First-principles data

Q: What does r2SCAN meta-GGA give for CaYRu2Si4 in #6?
A: The incompressibility is 127 GPa.

Q: What does r2SCAN meta-GGA give for KTlO2 in #166?
A: The incompressibility is 85 GPa.

Task: estimate the r2SCAN meta-GGA result for Sc9In3O2 in #164.
Answer: incompressibility 88 GPa

Task: estimate the r2SCAN meta-GGA result for Mg14CoBi in #187.
Answer: incompressibility 42 GPa

Q: What does r2SCAN meta-GGA give for Na6OsO6 in #148?
A: The incompressibility is 50 GPa.

Q: What does r2SCAN meta-GGA give for MgNiIr in #74?
A: The incompressibility is 176 GPa.

Q: What does r²SCAN+rVV10 give for InGaBi2 in #12?
A: The incompressibility is 44 GPa.

Task: estimate the r2SCAN meta-GGA result for CaY2Ni in #123.
Answer: incompressibility 43 GPa